Simulation summary

Formula; Case; Method; Remark; Result
Er-doped tetragonal (P42/nmc) Hf₀.₅Zr₀.₅O₂ with Er on 6.25% of cation sites and compensating vacancies on 1.56% of O sites; clamped to the polar phase's (111) plane at 0% biaxial strain, in its own lowest orientation, one quasi-random Hf15Zr15Er2O63 cell; r²SCAN; not checked against measurements; "minimum pseudocubic lattice parameter 5.090 Å; median of the three pseudocubic lattice parameters 5.101 Å; largest pseudocubic lattice parameter 5.200 Å"
reaction OCH₂CF₃(g) → CF₃CH₂(g) + O(g); parent molecule: 2,2,2-trifluoroethoxyl radical; B2GP-PLYP-D3(BJ)//ωB97X-D3(BJ); not checked against measurements; D_0 3.76 eV
loss of Cl⁻ from gaseous SnCl₂Br₂⁻ to give SnClBr₂; -; ωB97M-V//ωB97X-D3(BJ); not checked against measurements; dissociation energy at 0 K 2.49 eV
Si dangling bond (three O back bonds) near the interface of SiO₂ with the polar faces of 4H-SiC; 4.6 Å into the amorphous SiO2 from interface 1, the Si face, (0001), of 4H-SiC against SiO2, total charge 0, reaction: Si• + HCl → Si-Cl + H; r2SCAN+rVV10 + transition-state theory with a kT/h prefactor; "one path at one site in one model; not checked against measurements"; "base-10 logarithm of the zero-point-corrected forward rate in s⁻¹ at 125 °C 9.0; base-10 logarithm of the zero-point-corrected forward rate in s⁻¹ at 400 °C 10.8; log10 k_r (s⁻¹, ZPE-corrected, T = 125 °C) 4.8; log10 k_r (s⁻¹, ZPE-corrected, T = 400 °C) 8.3"